| Compound | Space group | System | Functional | Result | experimental value |
|---|---|---|---|---|---|
| trigonal In2PTe | P-3m1 | - | r²SCAN+rVV10 with independent particles and HSE06's gap | spread of the absorption onset energy E_onset between polarisations 0.54 eV; independent-particle electronic dielectric constant 9.44; photovoltaic efficiency limit for an absorber thickness of 500 nm 26.1 %; optical absorption coefficient α at 589 nm 6.17 per μm | - |
| trigonal ORb3 | P-3m1 | - | optB86b-vdW | magnetic moment per atom 0.00 μB/atom | - |
| rhombohedral IrKSe2 | R-3m | temperature: 300 | PET-OMAD, anharmonic (SCPH), static frequency at 300 K, on a structure that the potential relaxed and DFT didn't | static frequency of the lowest-lying zone-centre optic mode at 300 K by SCPH with a machine-learning interatomic potential 95 cm-1 | - |
| KInSb3P | Pnma | temperature: 300, doping: 19 | scattering in proportion to the density of states in r²SCAN with spin-orbit coupling | n-type Seebeck coefficient S (10¹⁹ cm⁻³, 300 K, DOS-proportional scattering) -227 μV/K; thermopower at 300 K for 10¹⁹ cm⁻³ hole doping with a scattering rate proportional to the density of states 140 μV/K | - |
| triclinic HgO8SmW2 | P-1 | - | r²SCAN+rVV10 | modulus of rigidity 28 GPa; Young modulus 72 GPa | - |
| tetragonal CdScTe | P4/nmm | - | r²SCAN+rVV10 | a-axis plasma frequency 4.48 eV; ω_p,b 4.48 eV; intraband plasma frequency for c-axis polarisation 3.81 eV; largest principal plasma frequency 4.48 eV | - |
| monoclinic As3Cs3In2 | C2/m | temperature: 300 | HSE06 hybrid DFT | BTE-predicted c-direction phonon thermal conductivity κ_ph at 300 K in HSE06 0.18 W/mK | - |
| monoclinic As2Ca2Zn | Pm | - | r2SCAN meta-GGA | magnetic moment per atom 0.00 μB/atom | - |
| MgN2 | R-3m | - | vdW-DF3-opt2 | E_form -0.38 eV atom⁻¹ | - |
| AlSb | F-43m | - | Boltzmann equation in r²SCAN+rVV10 | wave-like tunneling fraction of the lattice thermal conductivity at 300 K from the Boltzmann transport equation with r2SCAN 1.00 %; r2SCAN Boltzmann-transport lattice thermal conductivity anisotropy (highest/lowest direction) at 300 K 1.00; lattice contribution to the thermal conductivity along the least conducting axis at 300 K, calculated by solving the BTE with the r²SCAN functional 56.30 W/mK; r2SCAN Boltzmann-equation mean phonon linewidth relative to frequency at 300 K 0.20 %; direction-averaged lattice contribution to the thermal conductivity at 300 K from Boltzmann transport theory at the r2SCAN level 56.30 W/mK | thermal conductivity = 0.57 W/(cm K), or 57 W/(m K) (300 K, lattice part) |
| trigonal Al3CuRh | P3m1 | - | r2SCAN meta-GGA | density ρ 5.47 g cm⁻³; energy above the lowest-energy combination of other phases 11 meV/atom; cohesive energy 4.65 eV atom⁻¹; density of states at the Fermi energy 0.21 per eV per atom | - |
| tetragonal Hf2O2Sn | I4/mmm | - | r2SCAN meta-GGA | cell volume per atom 15.5 Å³ per atom | - |